Calculated properties

crystal, space group, system, method, remark, result
Au1 Mg2 Pt9, "P4/mmm, #123", -, r2SCAN meta-GGA, -, Fermi-level density of states g(EF) in the presence of SOC 0.82 per eV per atom
Co2 Mn1 V1, "Fm3̄m, #225", -, r2SCAN meta-GGA, -, "ε″ (interband, 3 eV) 24; ε″ (interband, 5 eV) 7.5"
Au1 Bi2 Cs1 K4, "P6₃/mmc, #194", -, r2SCAN+rVV10, -, Cs 5p orbital occupancy per atom 6.0; occupied Cs 5p band center relative to the valence band maximum -9.78 eV; K 3p orbital occupancy per atom 6.0; occupied K 3p band center relative to the valence band maximum -14.97 eV; Au 5d orbital occupancy per atom 9.8; occupied Au 5d band center relative to the valence band maximum -3.65 eV
Fe1 Mn4 Rh5, "P4/mmm, #123", -, r2SCAN meta-GGA, -, ratio of absorption cross-section to particle volume for a small sphere suspended in water at wavelengths of 400 to 700 nm 14 μm²/μm³; ratio of absorption cross-section to particle volume for a small sphere suspended in water at wavelengths of 700 to 1350 nm 5.4 μm²/μm³
Co2 Mn1 Sn1, "Fm3̄m, #225", -, r2SCAN meta-GGA, -, ratio of absorption cross-section to particle volume for a small sphere suspended in water at wavelengths of 400 to 700 nm 9.0 μm²/μm³; ratio of absorption cross-section to particle volume for a small sphere suspended in water at wavelengths of 700 to 1350 nm 9.4 μm²/μm³
F4 Na1 Rh1, "P2₁/c, #14", -, r2SCAN meta-GGA, -, m*_DOS (electrons) 11 m0; conduction band effective density of states Nc at room temperature 9.3e+20 per cm³; E_CB2 − E_CB1 0.00 eV; effective mass of a hole (m*h) 10 m0; mdh* 11 m0; hole effective density of states (Nv) at room temperature 8.9e+20 per cm³
Bi1 La3 Sn4, "I4/mcm, #140", -, r2SCAN meta-GGA, -, ⟨ε2^inter⟩ (800–2500 nm) 31
Mn2 Pt9 W1, "P4/mmm, #123", -, r2SCAN meta-GGA, -, magnitude of the spin contribution to the manganese magnetic moment in the presence of SOC 4.15 μB
Ir1 La1 Sn3, "I4mm, #107", 193Ir Mössbauer spectrum, r2SCAN meta-GGA, -, Ir isomer shift relative to Ir metal -0.49 mm/s
F5 O7 V6, "P1, #1", -, r2SCAN+U, -, hole effective density of states (Nv) at room temperature 2.1e+20 per cm³; energy separation to the next valence band of the same spin 0.13 eV; energy separation between the spin-up and spin-down valence-band maxima 2.51 eV
C2 Hf4 P1 Sb1, "P6̄m2, #187", -, r2SCAN meta-GGA, -, electric field gradient Vzz at C 0.17 ×10²¹ V/m²; η of the EFG at C 0.00; electric field gradient Vzz at Sb -19.6 ×10²¹ V/m²; η of the EFG at Sb 0.00; magnitude of CQ(Sb) 258 MHz; highest Sb NQR frequency 77.4 MHz
CaCoTeO6, Cc, -, r2SCAN+U, -, "hole effective mass at 2° from [101̄] 4.7 m0; effective mass of holes at 28° to the bc-plane normal 5.7 m0; m*h,b 8.2 m0"
Br4 Na1 V1, "P1̄, #2", -, r2SCAN+U+rVV10, -, E_hull 36 meV per atom; ρ 3.96 g/cm3
Bi2 Ga1 Sn1, "P4/mmm, #123", -, r2SCAN+rVV10, -, minimum gallium–bismuth bond distance d_min 3.38 Å; minimum tin–bismuth bond distance d_min 3.38 Å
C1 N1 O1 Zr6, "P4₂nm, #102", -, r2SCAN meta-GGA, -, theoretical energy gap 0.00 eV
AlSiPo, R-3m, -, r2SCAN+rVV10, -, in-plane electron effective mass m*ab 0.50 m0; electron effective mass along the c axis 0.57 m0
Ca1 O3 Te1, "P2₁/c, #14", -, r2SCAN meta-GGA, -, m*_DOS (electrons) 3.0 m0; conduction band effective density of states Nc at room temperature 1.3e+20 per cm³; E_CB2 − E_CB1 0.00 eV; effective mass of a hole (m*h) 5.3 m0; mdh* 4.3 m0; hole effective density of states (Nv) at room temperature 2.2e+20 per cm³
Al1 Cr1 Mg14, "Amm2, #38", -, r2SCAN meta-GGA, -, minimum magnesium–aluminum bond distance d_min 3.04 Å; minimum magnesium–chromium bond distance d_min 3.04 Å; closest Mg–Mg contact distance 3.07 Å
Al2 Sc1 Zr1, "Pmmm, #47", -, r2SCAN meta-GGA, "metallic, and in good metals electrons carry most of the heat", B/G 1.65; longitudinal speed of sound 6.40 km s⁻¹; speed of sound (transverse waves) 3.71 km s⁻¹; mean acoustic wave velocity 4.11 km s⁻¹; Debye temperature (ΘD) 457 K; amorphous limit of the lattice thermal conductivity 1.1 W/m-K
Pd8CuIn2, C2/m, -, r2SCAN meta-GGA, -, "ε″ (interband, 0.5 eV) 66; ε″ (interband, 0.75 eV) 59; ε″ (interband, 1 eV) 39; ε″ (interband, 1.25 eV) 29; ε″ (interband, 1.5 eV) 25; ε″ (interband, 2 eV) 17"
As1 Bi3 Sr6, "P2₁/c, #14", -, r2SCAN+rVV10 shifted to the HSE06 gap, -, theoretical absorption edge offset above Eg 0.20 eV; energy at which direct absorption first reaches 10 per micrometre 1.80 eV; direct absorption coefficient at 589 nm 22 per μm; ideal solar cell efficiency for a 0.5 μm thick absorber with direct absorption only 23.2 %
Ti2W, P-3m1, -, r2SCAN meta-GGA, -, ratio of absorption cross-section to particle volume for a small sphere suspended in water at wavelengths of 400 to 700 nm 15 μm²/μm³; ratio of absorption cross-section to particle volume for a small sphere suspended in water at wavelengths of 700 to 1350 nm 4.2 μm²/μm³
GeAs, I4mm, -, r2SCAN meta-GGA, -, heat of formation 0.09 eV atom⁻¹
CsRbNbF6, P-31c, -, r2SCAN meta-GGA, -, Cs 5p orbital occupancy per atom 6.0; occupied Cs 5p band center relative to the valence band maximum -9.39 eV; Rb 4p orbital occupancy per atom 6.0; occupied Rb 4p band center relative to the valence band maximum -11.87 eV; Nb 4d orbital occupancy per atom 2.5; occupied Nb 4d band center relative to the valence band maximum -5.64 eV
Rb4LiCd3F12, Im-3m, -, r2SCAN meta-GGA, -, "ε″ (interband, 0.5 eV) 1.0; ε″ (interband, 0.75 eV) 0.70; ε″ (interband, 1 eV) 1.7; ε″ (interband, 1.25 eV) 0.76; ε″ (interband, 1.5 eV) 0.46; ε″ (interband, 2 eV) 0.51"
Bi1 Br6 Sc1, "C2, #5", -, r2SCAN shifted to the HSE06 gap+SOC, -, energy at which direct absorption first reaches 1 per micrometre 3.52 eV; theoretical absorption edge offset above Eg 0.05 eV; energy at which direct absorption first reaches 10 per micrometre 3.56 eV; direct absorption coefficient at 589 nm 0.00 per μm; ideal solar cell efficiency for a 0.5 μm thick absorber with direct absorption only 1.2 %
Cl6 Hf1 Ni1, "P3̄1c, #163", -, r2SCAN+U+rVV10 shifted to the HSE06 gap, -, static refractive index n(0) 1.89; electronic dielectric constant 3.59; real refractive index (589 nm) 1.94; long-wavelength refractive-index anisotropy 0.044; birefringence at 589 nm 0.050; constringence 30
C₁₂H₈N₂O₇S, "Cc, #9", -, r2SCAN+SOC, -, SOC-induced valence-band spin splitting 0.00 meV; spin splitting of the conduction band 0.00 meV
C2 Ge1 Hf4 In1, "P6̄m2, #187", -, r2SCAN meta-GGA, -, incompressibility 150 GPa
Co1 P2 Ti6, "P6̄2m, #189", -, r2SCAN meta-GGA, -, average net Bader charge per Ti atom 1.07 e; average net Bader charge per Co atom -2.34 e; average net Bader charge per P atom -2.04 e
Ca1 Mg14 Ni1 O16, "Pmmm, #47", -, r2SCAN+U, -, incompressibility 163 GPa
Br6 Cr1 K1 Na2, "R3, #146", -, r2SCAN+U+rVV10, -, m*_DOS (electrons) 10 m0; conduction band effective density of states Nc at room temperature 8.1e+20 per cm³; energy distance to the next-lowest conduction band with the same spin orientation 0.01 eV; spin splitting between the conduction band edges 1.55 eV; effective mass of a hole (m*h) 11 m0; mdh* 13 m0